Calculated properties

crystal	space group	case	functional	remark	result
Pb₂HfO₄	I4/mmm, tetragonal	-	HSE06	-	calculated Eg 2.94 eV
AlWO₅	C2/c, monoclinic	-	r²SCAN+U	-	calculated Eg 1.80 eV
In₂VO₄(AsO₄)	Pmmn, orthorhombic	-	r²SCAN	-	E_form -1.94 eV atom⁻¹
Ru₃Pt	P3̄m1, trigonal	-	r²SCAN	-	volumetric mass density 14.81 g/cm^3; formation energy with respect to competing phases 34 meV/atom; atomisation energy per atom 6.13 eV atom⁻¹; DOS at the Fermi level 1.05 per eV per atom
CoMnV₅N₇	P3m1, trigonal	-	r²SCAN	-	E_form -1.01 eV atom⁻¹
CsTi₃W₄Si₁₄N₂₈	P6̄, hexagonal	(0001) facet, slab: large	learned potential, on a structure that it relaxed and DFT didn't	-	oxygen adsorption energy predicted by a machine-learning interatomic potential on a structure optimised by the potential rather than by DFT 1.58 eV
Cd₂AlTaO₆	P2₁/c, monoclinic	-	r²SCAN	-	E_form -2.45 eV atom⁻¹
KTl₅In₆Se₁₂	P4/nbm, tetragonal	-	r²SCAN+rVV10	-	V/N 27.9 Å^3/atom
La₂Ni₃PdSb₄	P4/nmm, tetragonal	-	r²SCAN	-	volumetric mass density 8.35 g/cm^3; formation energy with respect to competing phases 1 meV/atom; atomisation energy per atom 4.42 eV atom⁻¹; DOS at the Fermi level 0.40 per eV per atom
Tl₂GeO₃	R3̄m, rhombohedral	spin-unpolarized	HSE06	-	V/N 24.4 Å^3/atom
FeCo₂As₃	Pnma, orthorhombic	-	r²SCAN	-	E_form -0.15 eV atom⁻¹
La4Pd2HfTe8	I-4	-	r²SCAN+rVV10	-	bulk modulus B 57 GPa
TlGeCl₃	P2₁2₁2₁, orthorhombic	-	derived from a search for surface states (r²SCAN+rVV10)	may differ on a face or cut of like energy	surface-to-bulk band gap ratio (semilocal DFT) 100 %
TiTa₃O₆	R3̄, rhombohedral	(101̄1) facet	r²SCAN	-	specific surface energy 0.98 J m-2
SrAgGeTaO6	P4/nmm	-	HSE06	-	magnetic moment per atom 0.00 μB per atom
Li4CaMg2Si2N6	C2/m	-	r²SCAN	-	E_form -1.05 eV atom⁻¹